Simulation summary

Crystal  Space group  System  Theory  Remark  Result
ScIn2AlN4  Cm  -  DFT (PBE)  doubtful  hole mass (harmonic mean over directions) 1.227 m_e
Pb4Mg4S7Se  Cm  -1% biaxial strain in the (100) plane  WC  -  hole mass (harmonic mean over directions) 0.356 m_e
ZrPbO3  Pnma  +3% uniaxial strain along [010]  DFT (PBEsol)  doubtful  hole mass (harmonic mean over directions) 0.857 m_e
Ti3SrBa2O9  Cm  -0.5% biaxial strain in the (001) plane  PBE+U  doubtful  hole mass (harmonic mean over directions) 1.137 m_e; energy relative to the unstrained cell 0.726 meV/atom; mean in-plane stress, positive in tension -1.841 GPa